r2SCAN+rVV10 gives RuO4 adsorbed on bare GaN(10-10) (coverage 1.01 per nm², reacted: split into RuO3 (on Ga and N) and O (on Ga), 1 Ru-O bond opened) (remark: not checked against measurements; other products may be lower) an adsorption energy with surface reaction, referenced to the gas-phase molecule (exothermic negative) of -2.34 eV. r2SCAN+rVV10 gives SiHMe3 adsorbed on bare Ni(111) (coverage 1.20 per nm², reacted: split into SiC3H9 (on Ni) and H (on Ni), 1 Si-H bond opened) (remark: this method missed its lab check; other products may be lower) an adsorption energy with surface reaction, referenced to the gas-phase molecule (exothermic negative) of -1.64 eV. rev-vdW-DF2//r2SCAN+rVV10 predicts that Si2Cl6 on rutile SnO2(110) with a fluorinated surface of 4.7 terminal and 4.7 bridging F per nm² (coverage 0.78 per nm², reacted: split into SiCl4 (unbound) and SiF2Cl2 (with F2 from the surface, unbound), 1 Si-Si and 1 Si-Cl bonds opened and 1 Si-Cl bond formed) (remark: not checked against measurements; electrons probably enter the slab's conduction band, so it's sensitive to the cell and method; depends on the slab's thickness; other products may be lower) has an adsorption energy with surface reaction, referenced to the gas-phase molecule (exothermic negative) of -2.94 eV. rev-vdW-DF2 gives SiMe3Cl adsorbed on bare WC(0001), ending in W (coverage 1.14 per nm², reacted: split into SiC3H9 (on W) and Cl (on W), 1 Si-Cl bond opened) (remark: the same calculation in r2SCAN+rVV10 missed its lab check; other products may be lower) an adsorption energy with surface reaction, referenced to the gas-phase molecule (exothermic negative) of -2.21 eV. r2SCAN+rVV10 predicts that SiHCl3 on hydroxylated β-Ga2O3(010) carrying 5.8 on-top and 5.8 bridging OH groups per square nanometre (coverage 0.73 per nm², reacted: split into SiHCl2 (on O) and Cl (on Ga), 1 Si-Cl bond opened) (remark: not checked against measurements; other products may be lower) has an adsorption energy with surface reaction, referenced to the gas-phase molecule (exothermic negative) of -1.58 eV. rev-vdW-DF2 predicts that adsorbed WOCl4 on bare Mo(110) (coverage 0.89 per nm², reacted: split into WOCl3 (on Mo) and Cl (on Mo), 1 W-Cl bond opened) (remark: the same calculation in r2SCAN+rVV10 missed its lab check; other products may be lower) has an adsorption energy with surface reaction, referenced to the gas-phase molecule (exothermic negative) of -5.93 eV. RPBE-D3//r2SCAN+rVV10 predicts that ZrCl4 adsorbate on a bare β-Si3N4(10-10) slab (coverage 0.76 per nm², reacted: split into ZrCl2 (on N and Si) and 2 × Cl (on Si), 2 Zr-Cl bonds opened) (remark: not checked against measurements; other products may be lower) has an adsorption energy with surface reaction, referenced to the gas-phase molecule (exothermic negative) of -6.38 eV. rev-vdW-DF2 predicts that chlorotrimethylsilane on the bare TiC(100) surface (coverage 0.82 per nm², reacted: split into SiC3H9 (on C) and Cl (on Ti), 1 Si-Cl bond opened) (remark: the same calculation in r2SCAN+rVV10 missed its lab check; other products may be lower) has an adsorption energy with surface reaction, referenced to the gas-phase molecule (exothermic negative) of -1.16 eV. RPBE-D3//r2SCAN+rVV10 predicts that NF3 adsorbed on Ge(100)-(2×1), with one OH and one H on each dimer, and every OH on the same side of the row (coverage 0.78 per nm², reacted: split into NF2 (on Ge) and F (on Ge), 1 F-N bond opened) (remark: not checked against measurements; other products may be lower) has an adsorption energy with surface reaction, referenced to the gas-phase molecule (exothermic negative) of -1.93 eV. ωB97M-V//r2SCAN+rVV10 gives GeH4 on pristine hexagonal wurtzite ZnO(10-10) (coverage 0.75 per nm², reacted: split into GeH3 (on O) and H (on Zn), 1 Ge-H bond opened) (remark: not checked against measurements; other products may be lower) an adsorption energy with surface reaction, referenced to the gas-phase molecule (exothermic negative) of -0.97 eV. HSE06-D3//r2SCAN+rVV10 predicts that InMe3 adsorbed on Si(111), with one OH on each top Si atom (coverage 0.87 per nm², reacted: split into InC2H7O (with OH from the surface, unbound) and CH3 (on Si), 1 In-C bond opened) (remark: not checked against measurements; an idealized termination; other products may be lower) has an adsorption energy with surface reaction, referenced to the gas-phase molecule (exothermic negative) of -1.13 eV. RPBE-D3//r2SCAN+rVV10 predicts that InMe3 adsorbed on bare rutile GeO2(110) (coverage 0.93 per nm², reacted: split into InC2H6 (on O) and CH3 (on Ge), 1 In-C bond opened) (remark: not checked against measurements; depends on the slab's thickness) has an adsorption energy with surface reaction, referenced to the gas-phase molecule (exothermic negative) of -2.70 eV.